With HSE06, we obtain for the complex formed by a nitrogen atom occupying an oxygen lattice site and an aluminum atom occupying a zirconium lattice site (N_O–Al_Zr) in ordered Hf0.5Zr0.5O2 (Pc, #7) (polar orthorhombic phase, Hf and Zr in alternate (001) planes, charge +1, spin 1/2, on the O site with 1 Hf and 2 Zr at a mean 2.11 Å, about C1 symmetry, nucleus: O with 1 Al at 1.92 Å and 2 Hf at 2.06 to 2.13 Å, 2.68 Å from the atom with the most spin) a ¹⁷O A-tensor eigenvalue of smallest magnitude of -1.90 MHz, a ¹⁷O HFC principal value Aii (second largest in magnitude) of -2.06 MHz, a ¹⁷O HFC principal value Aii (greatest in magnitude) of -11.2 MHz and a core contribution to the ¹⁷O Fermi contact term of 2.19 MHz. With HSE06, we obtain for a rhodium atom occupying a cadmium lattice site (Rh_Cd) in cubic cadmium sulphide (F-43m, #216) an emission bandwidth at 300 K for electron capture by a center of charge +1 of 0.39 eV. Calculations on the reaction of GeCl(OH)3 with H2O to form Ge(OH)4 and HCl in the gas phase with ωB97X-D3(BJ) yield a ΔS‡(298 K, 1 bar) relative to separated reactants on the singlet surface of -178.0 J/(mol K) and a zero-point energy correction to the activation enthalpy from separated reactants (singlet pathway) of 12.6 kJ/mol. With HSE06, we obtain for the oxygen vacancy with an added chlorine atom near the interface of Al2SiO5 deposited on GaN(0001) (a-Al2SiO5/GaN(0001) Ga-face, interface 1, 0.8 Å into the a-Al2SiO5) (remark: one site in one model; a lower structure may be missing; not checked against measurements) an energy change upon passivation, with atoms supplied by or released as Cl2 molecules and the Fermi energy at the center of the GaN bandgap (negative when exothermic) of -1.32 eV and a reaction energy of passivation by HCl with 1/2 H2 released (negative if exothermic), EF at mid-gap of GaN of -0.34 eV. Calculations on cobalt-doped zinc blende ZnO, 4.17 at.% on the cation sublattice (σ = 0, single SQS configuration, Zn46Co2O48) with r²SCAN (remark: not checked against measurements) yield an a of 4.553 Å. With HSE06, we obtain for an interface-adjacent H interstitial at the coherent In0.5Ga0.5P/GaAs(001) heterointerface (interface 1, 4.2 Å into the GaAs, charge-dependent bonding: 1 As + 1 Ga (q = +1), 1 Ga (q = -1)) (remark: one site in one model; a metastable level; this method missed its lab check) a Fermi level position above the GaAs VBM where the stable charge state changes between +1 and 0 of 1.22 eV, a (+1/0) charge transition level below the CBM of GaAs of 0.03 eV, a Fermi level position above the In0.5Ga0.5P VBM where the stable charge state changes between +1 and 0 of 1.57 eV and a (+1/0) charge transition level below the CBM of In0.5Ga0.5P of 0.19 eV. With ωB97M-V/SMD//B3LYP-D4, we obtain for the first transition state in the aqueous cleavage of the Mo-O bond of MoO2(OH)-OMoO2OH (a cluster model of MoO3) by H2SO4 (3 further explicit waters, etchant at 1 mol/L, its parts already together, a path on which the metal first binds the new group; at this point: Mo-O forms) a Mo-O WBO (bond to leaving group) of 0.71. Calculations on an osmium atom occupying a hafnium lattice site (Os_Hf) in monoclinic hafnia (charge +1, spin 3/2, about C1 symmetry, nucleus: Os with 6 O at 1.89 to 2.05 Å, part of the defect and with the most spin) with PBEsol on HSE06 geometries yield a net unpaired spin inside the atomic Voronoi polyhedron of 1.921 electrons. Calculations on the reactant complex of the gas-phase protolysis Nb((CH3)3CN)(N(CH3)2)3 + (CH3)3CNH2 → Nb((CH3)3CNH)((CH3)3CN)(N(CH3)2)2 + HN(CH3)2 (singlet state) with r2SCAN-D4//ωB97X-D3(BJ) (remark: not checked against measurements) yield a ΔH(298 K) relative to separated reactants of -34.0 kJ/mol. Calculations on the etch step *PH2 + *PH → *P + PH3(g) (PH3 forming from PH2 and a neighbouring PH; once the site has reacted with 3 HBr) on bare GaP(110) (1.25 nm² cell) with rev-vdW-DF2//r2SCAN+rVV10 (remark: not checked against measurements; a better way to the gas may need less; the initial surface may have a lower form) yield an effective activation energy Ea,eff (largest rise from any state to any subsequent state, desorption included) of 1.90 eV. Calculations on the gas-phase protolysis SiCl(CH3)3 + HI → SiClI(CH3)2 + CH4 with PBE0-D3(BJ)//ωB97X-D3(BJ) yield a molar reaction enthalpy ΔrH at T = 298 K of -84.3 kJ/mol. Calculations on a lone aluminum adatom at a B step on Al(111) whose edge has cobalt in every second site with transition-state theory on PBEsol (remark: the same calculation in r2SCAN+rVV10 missed its lab check on barriers; the adatom is metastable, as it's lower once it enters or rearranges the surface; the adatom is partly embedded, or the surface buckles under it; the clean slab's structure differs between functionals; the added element's arrangement is assumed) yield a per-path rate constant for hopping along the foot of the step at 25 °C of 0.0037 s⁻¹, a per-path rate constant for hopping along the foot of the step at 100 °C of 4.1 s⁻¹, a per-path rate constant for hopping along the foot of the step at 250 °C of 12000 s⁻¹ and a per-path rate constant for hopping along the foot of the step at 400 °C of 1e+06 s⁻¹. With HSE06 ΔSCF on r2SCAN+rVV10 geometries, we obtain for a Cl atom (bonded to Hf) of intact adsorbed HfCl4 on bare TiO2 anatase (101) surface (adsorbate coverage of 0.86 per nm²) (remark: not checked against measurements) a Cl 2p3/2 BE shift (reference: Cl attached to Hf in HfCl4 vapor) of -2.66 eV. Calculations on gaseous SnH (name: tin monohydride) with binary-encounter-Bethe (BEB) theory on G0W0 levels//ωB97X-D3(BJ) (remark: not checked against measurements) yield an electron-impact ionisation rate coefficient for Maxwellian electrons at kT = 2 eV of 1e-15 m³/s, an electron-impact ionisation rate coefficient for Maxwellian electrons at kT = 3 eV of 4.9e-15 m³/s, an electron-impact ionisation rate coefficient for Maxwellian electrons at kT = 5 eV of 2e-14 m³/s and an electron-impact ionisation rate coefficient for Maxwellian electrons at kT = 10 eV of 6.7e-14 m³/s. With ωB97M-V/C-PCM//B3LYP-D4, we obtain for the Ge–Si bond oxidation reaction between Ge(OH)3-SiH3 (cluster representation of SiGe) and the aqueous H2O2/HCl system (+3 explicit H2O, [preassociated etchant] = 1 M, stepwise oxidation) (remark: this method missed its lab check; ωB97M-V's barriers for Ge and SiGe are far above those from measured etch rates) a ΔG‡ at 25 °C (maximum rise in G from the reactants or any prior on- or off-path minimum) of 91.5 kJ/mol and a log₁₀(k_TST/s⁻¹) per bond (25 °C, [preassociated etchant] = 1 M) of -3.2. Calculations on the recoil ejection of AlF2 from the surface of OH-terminated a-Al2O3, reconstructed, then dosed with HF at 7.2 nm⁻² (AlF2 launched outward along the surface normal with 11.28 eV, all its atoms at one velocity, 1 Al-O and 2 Al-F surface bonds, Al 1.99 Å below the highest atom, 1.11 nm² cell at 0 K, single run, the outgoing fragment being the kicked atoms with any ligands still hanging on, minus any that broke away) with r2SCAN molecular dynamics (remark: may be off, as the trajectory didn't conserve energy well; a learned potential made the glass) yield a force opposing the fragment's departure at 10.3 fs of 4.80 eV/Å, a force opposing the fragment's departure at 19.3 fs of 5.02 eV/Å, a force opposing the fragment's departure at 31.3 fs of 4.34 eV/Å, a force opposing the fragment's departure at 46.3 fs of 2.93 eV/Å, a force opposing the fragment's departure at 62.8 fs of -0.23 eV/Å and a force opposing the fragment's departure at 82.3 fs of 1.93 eV/Å. With RPBE on rescaled r2SCAN geometries, we obtain for sulfur trapped by the tantalum vacancy in tantalum mononitride (P-62m, #189) (minimum-energy site among the crystallographically distinct Ta positions) (remark: not checked against measurements; the small cell strains the interstitial, raising its energy; includes the vacancy's move to another kind of site) a log10 of the vacancy-to-host-atom ratio at which half of the sulfur is trapped at 100 °C of -25.3, a log10 of the vacancy-to-host-atom ratio at which half of the sulfur is trapped at 400 °C of -14.2 and a log10 of the vacancy-to-host-atom ratio at which half of the sulfur is trapped at 800 °C of -9.1. Calculations on an O atom (bonded to 3 Ga; 3.35 Å from the defect) at interstitial H (charge -1; as a hydroxyl; nearest metals Zn at 2.3 Å, Zn at 2.4 Å, Ga at 2.6 Å, Zn at 2.8 Å and Ga at 3.1 Å) in amorphous oxide with a metal composition of In:Ga:Zn = 1:2:1 with r²SCAN (remark: not checked against measurements; a learned potential made the glass; metals trap two of the electrons, and in HSE06 such forms are almost never as stable as charge +1; without the cell's charged background, about 0.2 eV higher per unit of positive charge; with the core hole its sign may differ) yield an O 1s binding energy shift in the initial-state approximation, relative to the O mean in the pristine film of 0.82 eV and an O 1s BE shift (initial state only, same atom, defective minus pristine) of 0.16 eV. Calculations on a C dangling bond (backed by three C) near the SiO2/diamond(111) interface (0.7 Å into the diamond from interface 1, total charge 0, reaction: C• + H2O → C-OH + H) with HSE06 (remark: one path at one site in one model; not checked against measurements) yield a forward barrier height of 3.30 eV, a reverse reaction barrier of 0.83 eV and a total-energy change from initial to final state of 2.47 eV. With r²SCAN, we obtain for an H on metal at interstitial H (charge -1) in amorphous In-Zn oxide (In:Zn = 1:2) (remark: such values missed their lab check, which had only other elements; a learned potential made the glass; some sites may ionize in a larger cell; some sites aren't minima in HSE06; some sites include a lasting rearrangement of the glass; most sites probably have a lower form) a mean abs(C_Q) of ²H over 6 sites coordinated by 1 In and 2 Zn of 0.051 MHz and a mean ²H abs(C_Q), 6 sites bonded to 2 Zn of 0.052 MHz. Calculations on the reaction SiH4(g) + H* → SiH3* + H2(g) (exchange with a surface group; the molecule's H atom bonds to the surface group's H atom, and the rest of the molecule stays on the surface) at a surface P atom on H-covered InP(001)-2×2 (one H on each dimer, 1.39 nm² cell) with transition-state theory on r2SCAN+rVV10 (remark: not checked against measurements) yield a log10 of the reaction rate per free site in s⁻¹ from the gas at 1 Torr and 400 °C of -4.1, a log10 of the reaction rate per free site in s⁻¹ from the gas at 1 Torr and 550 °C of -2.5, a log10 of the reaction rate per free site in s⁻¹ from the gas at 1 Torr and 700 °C of -1.5, a log10 of the rate constant in s⁻¹ from the adsorbed state at 400 °C of 2.8, a log10 of the rate constant in s⁻¹ from the adsorbed state at 550 °C of 4.6 and a log10 of the rate constant in s⁻¹ from the adsorbed state at 700 °C of 5.8. With HSE06 on r2SCAN geometries, we obtain for In2O3 (Ia-3) with S on 4.17% of the O sites (1.9×10²¹ cm⁻³) (periodic array of neutral dopants, at the undoped r2SCAN lattice, no spin-orbit coupling) (remark: not checked against measurements) a calculated mean energy of the S p level in the gap above the valence band edge of 0.48 eV, a calculated lower edge of the S p gap level relative to the VBM of 0.46 eV, a calculated upper edge of the S p gap level relative to the VBM of 0.50 eV, an electron occupancy of the S p-derived defect level in the gap of 100 % and a S-atom weight of the S p gap level of 30 %. Calculations on an In atom (neighbours O at 2.09, 2.15, 2.16, 2.23 and 2.27 Å; nearest metal Ga at 3.12 Å; 3.55 Å from the defect) at an O vacancy (charge +2; the missing O was bonded to 2 In and 1 Ga; nearest metals Ga at 2.0 Å, In at 2.2 Å, In at 2.6 Å, In at 3.0 Å and Ga at 3.4 Å) in indium gallium oxide (amorphous, 2 In per 1 Ga) with HSE06 on r2SCAN geometries (remark: such values missed their lab check, which had only other elements; a learned potential made the glass) yield a ¹¹⁵In quadrupolar coupling constant C_Q of -236 MHz and a quadrupolar asymmetry of 0.66. With r2SCAN on r2SCAN+rVV10 geometries, we obtain for a Nb atom (bonded to 5 Cl, and to O of the surface) of intact adsorbed NbCl5 on Si(100)-(2×1), with one OH and one H on each dimer, and every OH on the same side of the row (coverage 0.85 per nm²) (remark: the surface is metastable, as it has a lower form; less sure, as electrons probably drifted into a level that the hole pulls down) a Bader charge on Nb in the core-hole state, including the charge of the hole of 2.10 e and an extra electrons in the adsorbate's Bader volumes with the core hole relative to the ground state (overestimate of charge transfer) of 0.72. With r2SCAN molecular dynamics, we obtain for the recoil ejection of H2O from the surface of α-cristobalite SiO2(101) (4.9 single Si–OH per nm²) modified with HCl at 1.2 nm⁻² (COM kick to H2O along the outward normal, E_recoil = 7.274 eV, 1 O-Si bond to slab, group's O at depth 1.40 Å from topmost atom, A_cell = 1.63 nm², T = 0 K, one run) (remark: may be off, as the trajectory didn't conserve energy well) an upward displacement of the H2O after 6.38 fs of 0.53 Å, an upward displacement of the H2O after 13.99 fs of 1.01 Å, an upward displacement of the H2O after 24.44 fs of 1.50 Å, an upward displacement of the H2O after 39.95 fs of 2.04 Å, an upward displacement of the H2O after 56.24 fs of 2.50 Å and an upward displacement of the H2O after 76.67 fs of 3.01 Å. Calculations on the reaction CNH2* → CNH* + H* on Al-terminated Ni2Al3(10-11) with RPBE//rev-vdW-DF2 (remark: not checked against measurements) yield a surface reaction energy ΔE, each adsorbate in its own cell of 0.09 eV. With r2SCAN+rVV10 on rescaled r2SCAN geometries, we obtain for bromine trapped by the nitrogen vacancy in hafnium mononitride (Fm-3m, #225) (remark: not checked against measurements; the small cell strains the interstitial, raising its energy) a log10 of the vacancy-to-host-atom ratio at which half of the bromine is trapped at 100 °C of -78.0, a log10 of the vacancy-to-host-atom ratio at which half of the bromine is trapped at 400 °C of -43.0 and a log10 of the vacancy-to-host-atom ratio at which half of the bromine is trapped at 800 °C of -26.8. Calculations on a surface Cu atom (bonded to O, and to N of the adsorbate; 0.3 Å below the adsorbate-free surface's top heavy atom) beside reacted SiH2(NHtBu)2 (split into C8H21N2Si (on Cu and O) and OH (with O from the slab, with no bond to the surface)) on clean Cu2O(111) slab (adsorbate coverage of 0.81 per nm²) with r2SCAN on r2SCAN+rVV10 geometries (remark: another termination may be more stable; the surface is metastable, as it has a lower form; includes a rearrangement of the slab; other products may be lower) yield a Cu Bader charge (ground state) of 0.55 e and a Bader charge on Cu in the core-hole state, including the charge of the hole of 1.09 e. Calculations on an iridium atom occupying a titanium lattice site (Ir_Ti) in tetragonal BTO (best-case growth conditions for incorporation, μ_Ir = 0 eV and μ_Ti = -7.76 eV with the elemental standard states as zero) with r2SCAN with HSE06 band edges (remark: the perfect host is probably unstable at 0 K; not checked against measurements) yield an E_f(q = +3, EF = E_VBM) of -3.79 eV, an E_f(q = +2, EF = E_VBM) of -3.15 eV, an E_f(q = +1, EF = E_VBM) of -1.62 eV, an E_f(q = 0, EF = E_VBM) of 0.09 eV, an E_f(q = -1, EF = E_VBM) of 1.86 eV and a ΔHf (EF = E_VBM + Eg/2) of 0.03 eV. With LAK on r2SCAN geometries, we obtain for heavily thallium-doped 3C-SiC (F-43m, doping concentration 1.5×10²¹ cm⁻³, 3.12% Si-site substitution) (periodically repeated neutral dopants, lattice constants fixed at the undoped r2SCAN values, no SOC) (remark: not checked against measurements; its carriers are neither clearly free nor bound) a CBM shift upon doping, with host-core alignment of 0.143 eV, a spectral weight PKm(k) of the conduction band edge state of 94 %, a thallium character of the conduction band edge of 3.0 % and an exchange splitting of the conduction band minimum (minority minus majority spin) of 0.001 eV. Calculations on an ordinary Si-Si bond with an additional chlorine atom close to the interface between SiO2 and Si0.75Ge0.25(001) coherently strained to Si (1.6 Å from interface 1 on the Si0.75Ge0.25 side) with TASK (remark: one site in one model; one charge is only metastable; the passivant doesn't stay bonded at the defect; the defect moves or rebonds away from this site; its depth differs with its charge; the same calculation in HSE06 missed its lab check) yield a Fermi level position above the Si0.75Ge0.25 VBM where the stable charge state changes between +1 and 0 of -0.30 eV. Calculations on Ba- and W-codoped o-ZrO2 (Pca2₁), Ba at 3.12% and W at 3.12% of the cation sublattice (mechanically free, single Zr30BaWO64 SQS, monodomain, long axis as 1, polarization as 3, sign of P taken from the fluorite reference) with LDA (remark: not checked against measurements) yield an elastic constant C44 of 82 GPa, an elastic constant C55 of 85 GPa and an elastic constant C66 of 118 GPa.